[PET-OMat-S (machine-learned potential)] YScTa2O8 [No. 3], (010) biaxial strain, ε = +1.5%: V/N = 13 Å^3/atom
[DFT-PBEsol] Fe6PtNi [P4/mmm], -2.25% biaxial strain in the (110) plane, other dimensions held: density of states N(E) averaged over approximately EF ± 0.2 eV = 1.100 states/eV per atom, degree of spin polarisation around EF = -46.09 %, highest spin moment of any atom = 2.602 μ_B, strain energy per atom = 18.44 meV per atom, mean in-plane stress (negative in compression) = -11.17 GPa
[DFT-PBE] BaGaGeH [P3m1], +3% biaxial strain in the (11-20) plane: minimum optical phonon frequency ω_min at the Γ point (imaginary modes negative) = 82.95 cm-1
[RPBE] NaPO3 [R-3c], +3% biaxial strain in the (0001) plane: theoretical VBM–CBM gap = 3.7 eV
[PET-MAD-S 1.6 (machine-learned potential)] W7Re [No. 115] (remark: without LO-TO splitting): highest phonon wavenumber at q = 0 (without LO–TO splitting) = 234 cm-1
[rev-vdW-DF2] PtPdSe4 [P21/c], +1% biaxial strain in the (001) plane: distance from selenium to the furthest atom in its first coordination sphere = 2.489 angstrom, lattice strain perpendicular to the (001) planes = -2.524 %
[hybrid DFT (HSE06)] HfSnS2Se2, sheet, -1% uniaxial strain in its plane, at right angles to a shortest lattice vector (remark: doubtful): valence band maximum below the vacuum level = 6.6 eV
[DFT-PBE] ordered Y3In0.5Ga0.5N4 [No. 12]: theoretical minimum direct band gap = 0.963 eV
[DFT-PBEsol] copper gallium telluride [No. 166]: mass per unit volume = 7.377 g/cm3, mean distance to the closest neighbouring atom = 2.763 angstrom, lattice parameter a = 3.963 angstrom, lattice parameter c = 19.28 angstrom, average distance from the Ga site to its 6 nearest neighbors = 2.867 angstrom; vs measured: CuGaTe2 (chalcopyrite, I-42d): density = 5.99 g/cm³
[PW91] ordered W0.5Mo0.5Te2, nanosheet: density of states N(E) averaged over approximately EF ± 0.2 eV = 0.169 states/eV per atom
[PET-OMat-S (machine-learned potential)] PtPd3GeSi3 [No. 6]: GH = 55.04 GPa, Hill-averaged Young's modulus = 146.3 GPa
[SevenNet-0 (machine-learned potential)] Cs2FCl [No. 166], (0001) biaxial strain, ε = +2.4%: strain energy per atom = 3.395 meV per atom, mean in-plane stress (negative in compression) = 0.603 GPa
[PBEsol+D3(BJ)] SrCu2P2O6 [No. 140], lattice fixed to that of SrCu2B2O6: theoretical VBM–CBM gap = 0.0 eV
[DFT-PBEsol] ordered W0.5Mo0.5Se2, nanosheet, in-plane εxx = εyy = +2%: theoretical VBM–CBM gap = 1.4 eV
[DFT-PBE] half-Heusler MgNiBi [F-43m]: lattice parameter a = 6.275 angstrom, mass per unit volume = 7.847 g/cm3, mean distance to the closest neighbouring atom = 2.717 angstrom; vs measured: a = 6.15 Å (C1)
[PET-MAD-S 1.6 (machine-learned potential)] GaAl2As3 [No. 119], +1% strain applied along the [001] axis (remark: without LO-TO splitting): highest phonon wavenumber at q = 0 (without LO–TO splitting) = 388 cm-1